At the PBEsol level, a (100)-oriented film of Cu8Al (approximately 8 Å thick, {110} in cubic notation, with nickel replacing the outermost copper) (remark: doubtful) shows a density of states within about 0.2 eV of the Fermi level of 0.822 states/eV per atom. At the r²SCAN level, the (10-10) surface of hexagonal YNi2Ge (P6_3/mmc) (7.0-Å-thick slab) shows a density of states within about 0.2 eV of the Fermi level of 0.703 states/eV per atom. According to LDA, the (110) surface of orthorhombic AgCuIn2Bi2 (F222) (7.2-Å-thick slab) (remark: doubtful) has a density of states within about 0.2 eV of the Fermi level of 0.474 states/eV per atom. At the r²SCAN level, the (11-20) surface of trigonal CoCuIn3 (P3m1) (4.4-Å-thick slab) (remark: doubtful) shows a density of states within about 0.2 eV of the Fermi level of 0.712 states/eV per atom. According to PBEsol, the (110) surface of Nb8In (I4/mmm) (6.9 Å film) has a density of states within about 0.2 eV of the Fermi level of 1.423 states/eV per atom. At the PBEsol level, the (001) surface of orthorhombic Sr2Au (Pnnm) (9.0-Å-thick slab) shows a density of states within about 0.2 eV of the Fermi level of 0.734 states/eV per atom. According to SOGGA, the (100) surface of orthorhombic MgNi5 (Cmmm) (10.7-Å-thick slab) has a density of states within about 0.2 eV of the Fermi level of 1.467 states/eV per atom, a spin polarisation near the Fermi level of -67.48 % and a largest spin moment on one atom of 0.634 μB. At the r²SCAN level, the (110) surface of tetragonal Rh5Ni (P4/mmm) (7.5-Å-thick slab) shows a density of states within about 0.2 eV of the Fermi level of 2.028 states/eV per atom. At the PBEsol level, a (100)-oriented film of ZrNb2C2 (ca. 10 Å thick, in the ordered crystal's own setting, outermost C sites occupied by B) shows a density of states within about 0.2 eV of the Fermi level of 0.590 states/eV per atom. At the HSE06 level, the (001) surface of orthorhombic Nb3Ru (Cmcm) (6.8-Å-thick slab) shows a density of states within about 0.2 eV of the Fermi level of 0.619 states/eV per atom. At the PBEsol level, the (101) surface of Ir8Pt (I4/mmm) (13.9 Å film) shows a density of states within about 0.2 eV of the Fermi level of 1.163 states/eV per atom. According to LDA+U, the (100) surface of tetragonal BaMnPF (P4/nmm) (7.9-Å-thick slab) has a density of states within about 0.2 eV of the Fermi level of 0.481 states/eV per atom, a spin polarisation near the Fermi level of -28.26 % and a largest spin moment on one atom of 4.200 μB. At the r²SCAN level, an isolated sheet of monoclinic ZrNbTe4 (C2/m) (1 ML) shows a density of states within about 0.2 eV of the Fermi level of 0.533 states/eV per atom. At the r²SCAN level, a (101)-oriented film of YAuBi2 (t_film ≈ 8 Å, surface ∥ parent {112}_tet) (remark: doubtful: this method may have relaxed the cell to another structure than the given one) shows a density of states within about 0.2 eV of the Fermi level of 0.281 states/eV per atom. According to r²SCAN, a (100)-oriented film of Zr2PdNi2 (film thickness ~10 Å, plane indexed on the ordered lattice) has a density of states within about 0.2 eV of the Fermi level of 0.681 states/eV per atom. At the HSE06 level, ZrTa2WC4 (I-4m2) shows a density of states within about 0.2 eV of the Fermi level of 0.287 states/eV per atom.